Simulation summary

Within HSE06, Sr2Ag4TeS3 in Amm2 is found to have a formation energy of -0.85 eV per atom.
Neutral antisite Mo on the Pt sublattice in Mo-Cr-Pt compound MoCr4Pt in F-43m (24-atom supercell, elemental reference states) was studied in PET-OMAD-S (machine-learned potential), where its formation energy equals 0.23 eV.
Within PBEsol+DMFT, the ordered Hf0.6Ti0.4N(001) surface in I4/mmm (film 11.0 angstroms in thickness) is found to have a largest lasting moment of a d shell in the paramagnet of 0.190 μB, a largest instantaneous moment of a d shell of 1.477 μB and a mass enhancement of the quasiparticles of 1.197.
the ordered LiBr0.5I0.5(110) surface in I-42d (film 10.7 angstroms in thickness) was studied in PBEsol, where its electron affinity equals 2.15 eV.
A neutral Se vacancy defect in HgGa2Se2Te2 in C2 (periodic cell with 35 atoms) was studied in HSE06, where its calculated widest gap near the Fermi level equals 1.656 eV and its calculated gap between filled and empty levels equals 1.656 eV.
Within r2SCAN-L, the niobium carbide Nb3C2 in P4/mbm is found to have a volume of 12.2 Å³ per atom.
Se at the Cl position in MgO8Cl2 in P2_1/c (on 1 of 8 sublattice sites) was studied in LDA, where its net spin moment of the cell equals 1 μB and its largest spin moment on one atom equals 0.581 μB.
Zn4SSePo2 in I-42m was studied in PBEsol, where its bulk modulus equals 54 GPa.
the Gd-Lu-Ti-Ir compound GdLuTi4Ir4 in Cmmm was studied in SevenNet-0 (machine-learned potential) (remark: doubtful: it relaxed to a cell whose proportions differ from the given one's by over 8%), where its shear modulus (Hill average) equals 32.63 GPa, its Young's modulus (Hill average) equals 90.87 GPa, its highest zone-centre vibration of the computed cell equals 312.9 cm⁻¹, its energy of mixing from GdTi2Ir2 and LuTi2Ir2 in the I4/mmm structure equals 0.815 meV/atom, its Poisson's ratio (Hill average) equals 0.393 and its longitudinal speed of sound in a polycrystal equals 4.039 km/s.
Within PBEsol+DMFT, HfVTa4Si4 in P4/m is found to have a calculated band gap of 0.00 eV.
Within LDA, a 2D slab of VPt2SSe5 in Cm (2 monolayers) (remark: doubtful) is found to have an ionization potential of 5.16 eV.
Within PBEsol, the Mg-Sc-Ru compound MgSc3Ru2 in P4/mmm is found to have a volume of 18.4 Å³ per atom.
A thin (110)-oriented layer of Cu-Au-Sn compound CuAu5Sn4 (roughly 12 Å in thickness, outermost Sn sites occupied by Ag) was studied in PBEsol, where its work function equals 4.55 eV.
Within PBEsol, In2Ga3P2Sb3 in Cm is found to have a shear modulus (Hill average) of 31.00 GPa, a Young's modulus (Hill average) of 78.55 GPa, a Poisson's ratio (Hill average) of 0.267, a Vickers hardness (empirical estimate) of 4.681 GPa, a longitudinal speed of sound in a polycrystal of 4.276 km/s and a transverse speed of sound in a polycrystal of 2.411 km/s.
The (110) surface of Cr2Rh3Zn in P4/mmm (6.3 Å film) was studied in PBEsol, where its mean distance to the nearest neighbour equals 2.494 Å, its distance between the film's outermost nuclei equals 4.570 Å and its shortest distance between two atoms equals 2.416 Å.
Within PET-MAD-S 1.6 (machine-learned potential), the (100) surface plane of Mo-Pt compound MoPt3 in I4/mmm (film 7.7 angstroms in thickness) is found to have a surface energy of 2.41 J/m².
A neutral Cl vacancy (site 1 of 2) in Na2AgPbCl6 in R3 (30-atom cell, from the pure elements) was studied in r2SCAN+rVV10, where its formation energy equals 1.20 eV.
Within r2SCAN, Sn at the Fe position in FeSi (iron monosilicide) in Pm-3m (x_Sn = 6.25%) is found to have a lattice constant a of 2.776 Å, a mean distance from the doped site to its 8 nearest neighbours of 2.589 Å and a change in volume per atom of 5.519 %.
The (001) surface plane of Ti-Pd compound TiPd8 in I4/mmm (film 3.9 angstroms in thickness) was studied in PBEsol, where its work function equals 5.03 eV.
The (110) surface plane of scandium titanium arsenide Sc2TiAs3 in I4/mmm (film 10.6 angstroms in thickness) was studied in HSE06, where its calculated band gap equals 0.00 eV.
The (110) surface of Pd5Ag4Zn in P4/mmm (4.0 Å film) was studied in rev-vdW-DF2 (remark: doubtful: it includes the strain energy of another functional's geometry), where its surface energy equals 1.46 J/m².
Within PBEsol, a thin (001)-oriented layer of barium copper selenide BaCuSe2 (around 9 Å in thickness, indices relative to the ordered structure's axes, outermost Se exchanged for S) is found to have a density of states within about 0.2 eV of the Fermi level of 0.401 states/eV per atom.
Vanadium at the Hf position in hafnium molybdenum oxide Hf2MoO6 in C2/m (x_V = 12.5%) was studied in HISS, where its net spin moment of the cell equals 9 μB and its largest spin moment on one atom equals 1.713 μB.
Within vdW-DF-cx, a 2D slab of nickel gallium selenide Ni5GaSe2 in I4/mmm (2 monolayers) is found to have a density of states within about 0.2 eV of the Fermi level of 0.518 states/eV per atom.